Within HSEsol, Cd2Zn2SeTe3 in Amm2 (remark: doubtful: it includes the strain energy of another functional's geometry) is found to have an energy relative to the Fmm2 order of 7.486 meV/atom. Ag$_2$HgS$_2$Se$_2$Sn in C2 was studied in LDA (remark: doubtful: it includes the strain energy of another functional's geometry), where its energy relative to the Fmm2 order equals 0.213 meV/atom. Ag$_2$GeHgSe$_2$Te$_2$ in P1 was studied in HSE06 (remark: doubtful: it includes the strain energy of another functional's geometry), where its energy relative to the Fmm2 order equals 46.67 meV/atom. Ag$_2$SiSnTe$_4$ in P1 was studied in PBEsol, where its energy relative to the Fmm2 order equals 39.50 meV/atom.